{"compound": "Mo(110) with 3.6 Cl per nm² on its terrace", "system": "etch step *MoCl3 + *Cl → MoCl4(g) (the Mo is an adatom, and takes Cl from the terrace), 1.12 nm² cell", "method": "r2SCAN+rVV10", "remark": "not checked against measurements", "activation energy [eV]": 0.65}
{"compound": "bare rutile GeO2(110)", "system": "etch step *Ge + *OH + HF(g) → *Ge-F + H2O(g) (HF turning OH into H2O; once the site has reacted with 1 HF), 1.07 nm² cell", "method": "RPBE//r2SCAN+rVV10", "remark": "not checked against measurements; sensitive to the slab's thickness", "intrinsic activation energy (relative to the adsorbed reactant) [eV]": 0.17, "TS energy relative to separated reactants [eV]": 0.09, "reverse activation barrier relative to the adsorbed products [eV]": 0.10}
{"compound": "H-covered Si(001)-2×1 with rebonded SB steps", "system": "reaction SiH4(g) + H* → SiH3* + H2(g) (exchange with a surface group; the molecule's Si atom gives one of its own H atoms to the leaving group, and takes the surface's) at a surface Si atom that is rebonded to a step, 4.73 nm² cell", "method": "ωB97M-V//r2SCAN+rVV10 with a CCSD(T) cluster correction", "remark": "not checked against measurements", "activation barrier from the adsorbed state [eV]": 2.48, "transition state energy with respect to the isolated reactants [eV]": 2.23, "E_a,rev (from adsorbed products) [eV]": 2.43, "overall activation energy, largest rise from any state to a later one, with desorption included [eV]": 2.48}
{"compound": "methylated amorphous SiO2 (a model of SiOCH), with 2.8 Si-CH3 and 1.4 OH per nm², carrying the product of C-H* + RuO4 → C-(RuO4·H)*", "system": "reaction RuO2(OH)(μ-O)* + H2 → (RuO2(OH)(μ-O)·H2)* (with its H-H bond parted), in-plane cell area 1.45 nm²", "method": "optB88-vdW//r2SCAN+rVV10", "remark": "not checked against measurements; a higher saddle may lie on the way; a spin crossing wasn't calculated; one patch of a glass that a learned potential made; the path was followed in a higher electronic state; the slab may have a lower form", "E_a from the adsorbed state [eV]": 1.42, "TS energy relative to separated reactants [eV]": 1.34}